Simulation summary

monolayer SnSe in the SnS structure, at +4% strain along the armchair axis with the other axis held, uniform polarization reversal at fixed lattice
functional: PBEsol
remark: not checked against measurements
ferroelectric switching barrier: 15.62 meV per 4-atom cell